* otherwise clean GaN(10-10) surface, reaction H* + H* → H2(g) (recombinative desorption) at two top atoms that surface each other across a trough (Ga-H and N-H), 1.32 nm² cell: r2SCAN+rVV10 q_Bader of the reacting Ga atom at the TS 1.59 e, q_Bader of the reacting N atom at the TS -1.55 e
* fluorinated β-Ga2O3(010), θ(F) = 11.6 nm⁻², ligand transfer F* + SiCl4 → Cl* + SiFCl3, which hands Cl to a top Ga atom (originally bonded to 3 F and 2 O; already with 1 Cl in place of as many F), 1.37 nm² cell: r2SCAN+rVV10 (remark: the surface is metastable, as it has a lower form) net Bader charge on the reacting Ga atom at the saddle point 1.93 e, net Bader charge on the reacting F atom at the saddle point -0.75 e, net Bader charge on the reacting Si atom at the saddle point 3.01 e, net Bader charge on the reacting Cl atom at the saddle point -0.71 e
* a-InGaZnO4 with 6.9 OH/nm², reaction O-H* + O-Hf(NEtMe)3* → (O)2Hf(NEtMe)2* + HNEtMe (later ligand exchange; following O-H* + Hf(NEtMe)4 → O-Hf(NEtMe)3* + HNEtMe; the grafted Hf is bonded to two O of the surface), 1.16 nm² cell: r2SCAN+rVV10 (remark: one patch of a glass that a learned potential made) q_Bader of the reacting Ga atom at the TS 1.92 e, q_Bader of the reacting Hf atom at the TS 2.64 e, q_Bader of the reacting N atom at the TS -1.20 e
* otherwise hydrogen-covered GaN(0001) surface, reaction NH2* + H* → NH3(g) (recombinative desorption) at two neighbouring top atoms (In-NH2 and Ga-H), H on three top atoms in four, 1.05 nm² cell: r2SCAN+rVV10 (remark: the surface rearranged as it relaxed) q_Bader of the reacting Ga atom at the TS 1.08 e, q_Bader of the reacting In atom at the TS 1.50 e, q_Bader of the reacting H atom at the TS 0.03 e, q_Bader of the reacting N atom at the TS -1.22 e
* bare Mo(110), reaction GaMe3 → GaMe2* + Me* (dissociative adsorption), 1.12 nm² cell: r2SCAN+rVV10 q_Bader of the reacting Ga atom at the TS 0.82 e, q_Bader of the reacting C atom at the TS -0.47 e
* silanol-terminated SiO2(101) in the α-cristobalite structure, αOH = 4.9 OH/nm² (single silanols only), reaction O-GaEt2* + H2O + H2O → O-GaEt(OH)* + C2H6 + H2O (co-reactant's ligand exchange; following O-H* + GaEt3 → O-GaEt2* + C2H6; the grafted Ga is bonded to one O and one OH of the surface), 1.63 nm² cell: r2SCAN+rVV10 q_Bader of the reacting Ga atom at the TS 1.62 e, q_Bader of the reacting C atom at the TS -0.48 e
* GaAs(110), with one OH on each top Ga and one H on each top As, etch step *Ga + *OH + HF(g) → *Ga-F + H2O(g) (HF turning OH into H2O), 1.35 nm² cell: r2SCAN+rVV10 (remark: the surface is metastable, as it has a lower form) net Bader charge on the reacting Ga atom at the saddle point 1.14 e, net Bader charge on the reacting O atom at the saddle point -1.28 e, net Bader charge on the reacting F atom at the saddle point -0.81 e, net Bader charge on the reacting H atom at the saddle point 0.68 e
* otherwise hydrogen-covered In0.25Ga0.75N(0001) surface, reaction NH3(g) + CH3* → NH2* + CH4(g) (exchange with a surface group; the molecule's H atom bonds to the surface group's C atom, and the rest of the molecule stays on the surface) at a surface Ga atom, H on three top atoms in four, a neighbouring Ga bears H, 1.11 nm² cell: r2SCAN+rVV10 (remark: one random arrangement of the alloy) q_Bader of the reacting Ga atom at the TS 1.63 e, q_Bader of the reacting C atom at the TS -0.45 e, q_Bader of the reacting N atom at the TS -1.25 e, q_Bader of the reacting H atom at the TS 0.35 e